r2SCAN on r2SCAN+rVV10 geometries run on pristine iridium (111) substrate, reacted SiH2Cl2 (split into Cl2Si (on Ir) and 2 × H (on Ir)), areal coverage of 0.98 per square nanometer (remark: other products may be lower) finished: work function of the adsorbate-covered surface = 5.33 eV
r2SCAN on r2SCAN+rVV10 geometries run on pristine molybdenum (110) substrate, intact adsorbed EtI, areal coverage of 0.89 per square nanometer (remark: at best metastable, as a reacted form is lower) finished: work function of the adsorbate-covered surface = 3.78 eV
r2SCAN on r2SCAN+rVV10 geometries run on Ru(0001), with a quarter layer of O in hcp hollows (2×2), intact adsorbed Pt(MeCp)Me3, coverage 0.99 per nm² (remark: partly dissociated, with a bond stretched by over 18%) finished: work function of the adsorbate-covered surface = 4.06 eV
r2SCAN on r2SCAN+rVV10 geometries run on bare NiSi(010), in the setting Pnma, whose b is the shortest axis, reacted SiI4 (split into I2Si (on Ni and Si) and 2 × I (on Ni and Si)), coverage 0.89 per nm² (remark: the thin slab distorts; the surface is metastable, as it has a lower form; other products may be lower) finished: work function of the adsorbate-covered surface = 4.50 eV